DFT results

⅓ H + ⅓ OLi + ⅓ SiH3 on the Si face of 3C-SiC(111) at −2.5% strain was studied in DFT-PBEsol, where its reaction energy for surface grafting equals -0.611 eV per site.
diamond (111) terminated with 2/3 F and 1/3 H under −1.75% strain was studied in VASP (PBE), where its reaction energy for surface grafting equals 0.737 eV per site.
⅔ H + ⅓ SiH3 on Si(111) at −1% strain was studied in VASP (PBE), where its reaction energy for surface grafting equals -0.00787 eV per site and its χ equals 4.06 eV.
the Si-polar 3C-SiC(111) surface with 2/3 ML of F and 1/3 ML of Br at a strain of +2.5% was studied in our DFT code (LDA), where its reaction energy for surface grafting equals -1.03 eV per site and its χ equals 6.06 eV.
Within DFT-PBEsol, the Si(111) surface strained by −3% with CH3 groups, F atoms and H atoms each occupying one third of the sites is found to have a reaction energy for surface grafting of -0.202 eV per site.
the 3C-SiC(111) Si face with a mixed CN/As (2:1) termination was studied in DFT-PBEsol, where its reaction energy for surface grafting equals 0.521 eV per site.
Within VASP (PBE), mixed I/H-terminated Si(111) (I:H = 2:1) is found to have a reaction energy for surface grafting of -0.363 eV per site.
F on the Si face of 3C-SiC(111) at +2.5% strain was studied in DFT-PBEsol, where its reaction energy for surface grafting equals -1.11 eV per site.